Computed values

DFT (r2SCAN) gives hafnium monoxide (HfO) in P$\bar{6}$2m (-3% uniaxial strain along [11-20]) a volume per atom of 12.2 Å³ per atom.

HSE06+D3(BJ) gives HfTiTe4 in C2/m (remark: doubtful: it includes the strain energy of another functional's geometry) a heat of formation of -0.87 eV atom⁻¹.

DFT (r2SCAN) predicts that Bi6 O12 W1 in R$\bar{3}$ has a volume per atom of 15.4 Å³ per atom.

DFT-PBEsol gives Cs1 F6 K1 Te1 in P312 an onset energy of strong light absorption (abs. coeff. 10/μm) of 4.300 eV, a reflectance at 589 nm of 5.590 %, an index of refraction at 589 nm of 1.619, an extinction coefficient at 589 nm of 0.000, an index of refraction at 193 nm of 1.637 and an extinction coefficient at 193 nm of 0.001.